Simulation summary

formula  space group  system  functional  remark  isotropic hyperfine parameter a for ¹¹B [MHz]  A_dip(¹¹B) (A∥ = A_iso + 2A_dip) [MHz]  e²qQ/h for ¹¹B [MHz]  Voronoi atomic spin population ρ [electrons]
BN  #216  S_N-H_i, charge +1, spin 1/2, about Cs symmetry, nucleus: B with 1 H at 1.34 Å, 2 N at 1.46 Å and 1 S at 1.72 Å, with the most spin  DD-PBE0 on HSE06 geometries  this charge is never the stable one  51.7  44.2  1.09  0.387